Computed values

Within DFT-HSE06, Y3InN in Pm-3m is found to have an average volume per atom of 22.1 Å3/atom. Within r²SCAN+rVV10, tetragonal HfTiZrNi$_{4}$Sb$_{4}$ in #82 is found to have an average volume per atom of 19.2 Å3/atom. Within DFT-r2SCAN, hexagonal PbSn intermetallic in #187 is found to have an average volume per atom of 38.6 Å3/atom. Within DFT-r2SCAN, Mg2YSi2 in I4/mmm is found to have an average volume per atom of 20.1 Å3/atom.